First-principles data

The As interstitial (As_{i}) in Si (total spin moment of 0 μB in the +3 charge state and 1 μB in the +2 charge state) was studied in r2SCAN (remark: the same atoms are lower as another defect; it has rearranged away from the named sites; one charge is never the lowest (negative U)), where its generalized coordinate change ΔQ, charge states +3/+2 equals 6.10 amu^½ Å and its maximum atomic displacement between charge states +3 and +2 equals 0.71 angstrom.
Within DD-r2SCAN, a Cd-on-Hf substitution (Cd_{Hf}) in monoclinic HfO2 (total spin moment of 1 μB in the +1 charge state and 0 μB in the 0 charge state) (remark: the same atoms are lower as another defect) is found to have a generalized coordinate change ΔQ, charge states +1/0 of 3.23 amu^½ Å and a maximum atomic displacement between charge states +1 and 0 of 0.17 angstrom.